Computed values

Compound  Space group  System  Theory  Remark  Energy relative to the ordered Aem2 structure [meV atom⁻¹]
SnSTe  Pm  Pm order with 63% unlike pairs  hybrid DFT (HSE06)  doubtful: it includes the strain energy of another functional's geometry  -62.00